Calculations on Ga4ZnP4S in R3m, #160 (temperature: 300, grain: 20) with r2SCAN meta-GGA yield a r2SCAN BTE lattice thermal conductivity along c at 300 K of 30.97 W/mK.